Simulation summary

## FeCu2Na3O6 (C2/m, no. 12), ion: Na, by: vacancy, directions: 1
a search for hops corrected in HSE06 (with a learned potential, which alone relaxed some or all structures) results
activation energy for sodium migration by the vacancy mechanism along the most favourable path, calculated with HSE06: 0.76 eV